formula & symmetry & case & functional & remark & result \\
\hline
Ge-doped 3C-SiC (F-43m) with 6.25% of the C sites substituted (3.0×10²¹ cm⁻³) & - & neutral dopants in a periodic supercell, undoped r2SCAN lattice parameters, without SOC & r2SCAN & not checked against measurements & conduction-band velocity normalised to the undoped value, after correction for supercell folding, at the energy to which one electron per dopant would fill the band 1; conduction-band unfolding weight at the nominal Fermi energy for one electron per impurity 89 %; contribution of germanium orbitals to the conduction band at the hypothetical Fermi surface for one electron per dopant 5.0 %; projection of the pristine host conduction band onto the atom the dopant replaces, at the Fermi energy assuming one electron per dopant 1.5 % \\
CH2C(OH)CHCO adsorbed on the Ni(111) surface & - & - & detailed balance with unit sticking on optB88-vdW//rev-vdW-DF2 & the same calculation in rev-vdW-DF2 missed its lab check on binding energies & log10 k_des(200 °C) in s⁻¹ -5.4; log10 k_des(300 °C) in s⁻¹ -1.1; log10 k_des(400 °C) in s⁻¹ 1.8 \\
La4As3 & I-43d & r²SCAN geometry & r2SCAN & without dispersion, so weakly bound layers or chains may lie too far apart & product of bulk resistivity and electron mean free path, ρ₀λ, for constant mean free path 22.9 ×10⁻¹⁶ Ω m² \\
free-standing (011) slab of nonpolar orthorhombic (Pbcn) Hf0.5Zr0.5O2 with 7 cation layers & - & indexed with a = 4.9 Å, b = 5.7 Å, c = 5.2 Å, alternating Hf/Zr layers, no adsorbates & HSE06 on r2SCAN+rVV10 geometries & not checked against measurements; the k-mesh can miss a band edge & E_vac − E_VBM at the surface with the higher E_vac 8.15 eV; ionization energy of the surface with the lower vacuum level 7.89 eV; EA (higher-vacuum-level surface) 2.55 eV; electron affinity (E_vac − E_C), lower-E_vac surface 2.29 eV; calculated band-gap energy (counting any surface states) 5.60 eV \\
gas-phase reaction CH2CHC(O)CHCHCCH → CH2CHCO + CHCHCCH & - & - & a collision-limit estimate on r2SCAN-D4//PBE0-D3(BJ) with Lindemann falloff & not checked against measurements & decadic logarithm of the maximum rate coefficient in s⁻¹ at 300 °C in 100 Pa of N2 -13.0 \\
FE PbTiO3 (tetragonal, P4mm, (001) orientation) contacted on both sides by TiN(001) electrodes shorted together & - & 16 cation planes thick, ending in TiO2 below and PbO above, rock-salt TiN strained to fit the film, abrupt single-domain model, polarized toward the top interface, planes counted from the interface that the polarization points away from & r2SCAN+rVV10 & not checked against measurements; the electrode is strained by up to 8.1% & Fermi-level density of states of cation layer 7 0.20 per eV per cation; Fermi-level density of states of cation layer 8 0.0026 per eV per cation; Fermi-level density of states of cation layer 9 0.25 per eV per cation; Fermi-level density of states of cation layer 10 0.0037 per eV per cation; Fermi-level density of states of cation layer 11 0.35 per eV per cation; Fermi-level density of states of cation layer 12 0.0065 per eV per cation \\
monoclinic HfO2 & - & substitutional aluminum impurity at the hafnium site next to the hydrogen interstitial, most stable configuration of each charge state & r2SCAN & not checked against measurements & (2-/0) transition level above the valence band 3.61 eV; dε(0/-2)/dP, referenced to the VBM 8 meV/GPa; d(E_C − E_T)/dp, 0/-2 level -2 meV/GPa \\
Ge(110) covered with hydrogen except at the reacting site & - & band of the Ge-H stretch of GeH bonded to two Ge (one mode per cell) at the reacting site after the step GeH3* → GeH* + H2(g) (at two bonded surface atoms (Ge-GeH3 and Ge-H)), supercell cross-section 1.4 nm² & PBEsol & the product may have lower forms & harmonic frequency 1810 1/cm \\
intermediate for In-O bond breaking in In2O3 wet etching by aqueous F⁻ (cluster model InF2(H2O)-OIn(OH)2(H2O)) & - & 3 further explicit waters, etchant at 1 mol/L, a path on which the metal first binds the new group; at this point: with the bond whole and a new group other than water on the metal & B3LYP-D4/C-PCM & - & In-O bond distance (bond to the leaving group) 2.171 Å \\
CuAl2 & I4/mcm & vacancy-mediated migration of iron, Al-site substitutional–vacancy pair, vacancy also on the Al site & PBEsol on r2SCAN geometries & not checked against measurements & solute–vacancy binding energy (positive = attractive) 0.07 eV \\
gas-phase dissociative ionization e⁻ + MoMeCl2 → MoCl2 + CH3⁺ + 2 e⁻ & - & - & r2SCAN-D4//ωB97X-D3(BJ) & not checked against measurements & thermochemical threshold E_th(0 K) 12.54 eV \\
reaction Ti(N(CH3)2)2Cl* + Al(CH3)3Cl* → Ti(N(CH3)2)2(CH3)Cl* + Al(CH3)2Cl* on Al-terminated γ-TiAl(110) & - & - & harmonic transition-state theory on r2SCAN+rVV10//rev-vdW-DF2 & the same calculation in rev-vdW-DF2 missed its lab check on barriers; only an estimate, as no saddle converged; the slab's lower magnetic state isn't used & lg(k_rev/s⁻¹) at 300 °C, site-normalised, unit coverages -5.2 \\
clean Si(001)-2×1 (4-dimer supercell) & - & neutral Ga atom on Si's site, periodic surface cell, 1.18 nm² & r2SCAN+rVV10 & this method missed its lab check; may include the trapping of the dopant's carrier & segregation energy to the first (top) atomic layer from the 9th (negative = energetically favored) -1.14 eV; ΔE(9→2), negative when favorable -0.50 eV; E_seg(9→3), inter-row site, negative = favourable -0.36 eV; E_seg, 9th → 3rd layer, under a dimer row (negative if favorable) -0.55 eV; energy change on moving the atom from the ninth to the fourth layer, between dimer rows -0.18 eV; segregation energy from layer 9 to layer 4 (beneath a dimer row), negative if favorable -0.23 eV \\
4H-SiC & - & substitutional arsenic impurity at the silicon site next to a substitutional fluorine impurity at the carbon site, most stable configuration of each charge state & HSE06 & not checked against measurements & V_rel (q = +2, E_F = VBM) 7.3 Å3; V_rel (q = +2, E_F = CBM) 8.0 Å3; gradient of formation energy against tensile biaxial strain, (001) plane, charge +2, p-type limit (E_F at VBM) -305 meV/%; minimum ∂E_form/∂ε over orientations, uniaxial tension along [100] with lateral relaxation, charge state +2, Fermi level at E_v -162 meV/%; upper limit over orientations of the formation energy vs. tensile strain slope, uniaxial stress along [100], charge +2, Fermi energy at the valence band edge -38 meV/% \\
a-SiO2 (4.1 OH/nm²) & - & reaction O-H* + HfCl4 → O-HfCl3* + HCl at a full inhibitor layer of trimethoxy(phenyl)silane (bound by SiPh(OMe)3 + H* → SiC8H11O2* + CH4O; 2.1 per nm²), less one molecule per cell,, 1.45 nm² periodic slab, gas held at 10 Pa & transition-state theory on HSE06-D3(BJ)//r2SCAN+rVV10 & not checked against measurements; one patch of a glass that a learned potential made; the reference layer relaxed to a lower form; the slab has a lower form; with estimated vibrations & Arrhenius activation energy of the surface reaction starting from the adsorbed state at 250 °C 0.80 eV; decadic logarithm of the rate coefficient in s⁻¹ for reaction out of the adsorbed state at 250 °C 5.4; log10(k_rev/s⁻¹) at 250 °C 10.2; lg of the reactive collision probability at the surface at 250 °C 0.0 \\
CdI2-type HfS2 & - & substitutional carbon impurity at the sulfur site & r2SCAN+rVV10 & - & Bader charge of the C atom in charge state +2 -0.98 e; Bader charge of the C atom in charge state +1 -1.15 e; Bader charge of the C atom in charge state -2 -1.73 e \\
second transition state in the aqueous cleavage of the Si-O bond of SiH(OSiH3)2-OSiH3 (a cluster model of hydrogen silsesquioxane) by HF & - & 3 further explicit waters, etchant at 1 mol/L, associative path; at this point: H transfer & ωB97M-V/SMD//B3LYP-D4 & - & Wiberg bond index of the Si–O bond to the leaving group 0.42; IAO-derived charge of the silicon center 1.66 e; IAO partial charge of the leaving oxygen atom -0.91 e \\
otherwise H-terminated Si0.75Ge0.25(001)-(2×1) & - & reaction SiH2Cl2(g) → SiH2Cl* + Cl* (dissociative adsorption) at the two atoms of one dimer (bare Si and bare Si), periodic surface cell, 2.41 nm² & transition-state theory on r2SCAN+rVV10 & this method missed its lab check on barriers; one random arrangement of the alloy & log10 k (s⁻¹) for barrier crossing from the adsorbed state, 800 °C 11.5; log10 k (s⁻¹) for barrier crossing from the adsorbed state, 1000 °C 11.5 \\
amorphous indium gallium oxide with an atomic In:Ga ratio of 1:1 & - & Ga atom (bonded to 4 O at 1.83 to 1.91 Å), defect-free, melt-quenched sample 2 & r2SCAN with semicore states & such values missed their lab check; a learned potential made the glass & gallium-71 quadrupolar coupling C_Q -21.4 MHz \\
Si & - & substitutional palladium & r2SCAN & - & closest palladium–silicon distance, charge state 0 2.32 Å; displacement of Pd from the lattice site in charge state 0 0.24 Å \\
p(2×2)-O/Ir(111) (0.25 ML, fcc hollow) & - & C atom (in C10H28N5Ta; bonded to 3 H and N; one of 9 alike) of reacted Ta(NMe2)5 (split into C10H28N5Ta (on Ir and O) and 2 × H (on Ir)), surface coverage 0.98 nm⁻² & PBEsol ΔSCF on r2SCAN+rVV10 geometries & not checked against measurements; other products may be lower & C 1s CLS vs. C bonded to 3 H and N in gaseous pentakis(dimethylamido)tantalum(V), aligned to the vacuum level by adding the adsorbate-free slab's work function 0.71 eV \\
Si(001)-(2×1):Cl & - & reaction GeCl2(g) + Cl* → GeCl3* (insertion in a surface bond) at a surface Ge atom next to Si, slab area 2.36 nm² per cell & transition-state theory on r2SCAN+rVV10 & not checked against measurements & base-10 logarithm of the forward reaction rate (s⁻¹ per vacant site) for the gaseous reactant at 1 Torr and 400 °C -1.3; base-10 logarithm of the forward reaction rate (s⁻¹ per vacant site) for the gaseous reactant at 1 Torr and 600 °C -0.7; base-10 logarithm of the forward reaction rate (s⁻¹ per vacant site) for the gaseous reactant at 1 Torr and 800 °C -0.3; base-10 logarithm of the forward reaction rate (s⁻¹ per vacant site) for the gaseous reactant at 1 Torr and 1000 °C 0.0; log10 k for the surface reaction of the adsorbed reactant (k in s⁻¹, 400 °C) 7.0; log10 k for the surface reaction of the adsorbed reactant (k in s⁻¹, 600 °C) 8.1 \\
Fd-3m Ge with [Te_Ge] = 1.4×10²¹ cm⁻³ (3.12% of lattice sites) & - & periodic dopants in the neutral charge state, undoped r2SCAN lattice vectors, spin-orbit effects omitted, bottom of the conduction band taken at L & LAK on r2SCAN geometries & not checked against measurements & conduction valley offset ΔE_Γ from the band edge (undoped host) 0.032 eV; height of the valley at 0.81 of the Γ-to-X distance above the bottom of the conduction band in the pure host 0.301 eV; shift in CB valley position relative to E_C after doping, at 0.81 of the distance from the zone center to X -0.112 eV \\
Mo(110) (clean surface) & - & ordered monolayer of the thiol C12H23F3S (R-SH → RS* + ½ H2, R = 12,12,12-trifluorododecyl), 3.58 molecules/nm², 1 per cell & rev-vdW-DF2 & this kind of calculation missed its lab check; such changes were mostly too negative & WF shift vs. uncoated substrate -0.81 eV \\
SrNi2Al9 & P6/mmm & r2SCAN structure & r2SCAN+SOC + Boltzmann transport with a constant relaxation time & the same calculation in r2SCAN missed its lab check on Hall coefficients for a constant mean free path; the mean Hall coefficient's sign depends on the scattering that is assumed & ordinary low-field Hall coefficient R_H for B ∥ a at 295 K (negative for electrons) 5.00 ×10⁻¹⁰ m³/C; low-field ordinary R_H (295 K, H ∥ c) 1.07 ×10⁻¹⁰ m³/C; direction-averaged initial slope dρ_H/dB of the ordinary Hall resistivity at 295 K (negative if electron-like) 3.69 ×10⁻¹⁰ m³/C \\
amorphous-phase InGaZnO4 & - & O atom (bonded to 3 In and 1 Zn at 1.99 to 2.38 Å), defect-free, melt-quenched sample 6 & LAK on r2SCAN geometries & such values missed their lab check; a learned potential made the glass & C_Q(¹⁷O) -2.77 MHz \\
a-In–Ga–Zn–O with cation ratio In:Ga:Zn = 1:2:1 & - & O atom (neighbours Ga at 1.93 Å (which has 4 O), In at 2.18 Å (5 O), In at 2.24 Å (6 O), In at 2.24 Å (5 O); 2.46 Å from the defect) at an O vacancy holding one H (charge +1; as H on metal; the missing O was bonded to 1 In, 2 Ga and 1 Zn; nearest metals Ga at 1.8 Å, In at 2.0 Å, Ga at 2.5 Å, Zn at 2.6 Å and Ga at 3.7 Å) & r2SCAN & not checked against measurements; a learned potential made the glass; without the cell's charged background, about 0.2 eV higher per unit of positive charge; with the core hole its sign may differ & O 1s binding energy shift without final-state effects, relative to the O average in the defect-free film 1.19 eV; ΔE_B(O 1s, initial state) with respect to the same site in the defect-free cell 0.43 eV \\
reaction Ta((CH3)3CN)(N(CH3)2)3(NH)* → Ta((CH3)3CN)(N(CH3)2)3* + NH* on N-terminated ε-TaN(10-11) & - & - & RPBE//rev-vdW-DF2 & the saddle has no imaginary mode on a rigid slab; the barrier may be too low, as DFT didn't follow the whole path & barrier height from the adsorbed reactant to the transition state 0.28 eV \\
dissociative attachment process e + CF3CH=CHCF3 → F⁻ + CF3CHCHCF2 in the gas phase & - & parent molecule: (E)-1,1,1,4,4,4-hexafluoro-2-butene & CCSD(T)//ωB97X-D3(BJ) & not checked against measurements & thermochemical threshold E_th(0 K) 1.53 eV \\
Mo3Al & Pm-3n & molybdenum vacancy & r2SCAN + dilute-defect thermodynamics & not checked against measurements & E_f,eff (low T, stoichiometric composition) 3.34 eV \\
the gas-phase reaction ZnI2 + H2S → ZnI(SH) + HI & - & - & CCSD(T)//PBE0-D3(BJ) & not checked against measurements; the saddle lies below the separated products; the barrier from the reactants' complex may be much higher & one-step enthalpic barrier at 298 K, measured from the isolated reactants 53.2 kJ/mol \\
a-In–Ga–Zn–O with cation ratio In:Ga:Zn = 1:3:2 & - & O atom (bonded to 2 In and 1 Ga at 1.90 to 2.14 Å), defect-free, melt-quenched sample 2 & HSE06 on r2SCAN geometries & such values missed their lab check; a learned potential made the glass & C_Q(¹⁷O) 6.10 MHz \\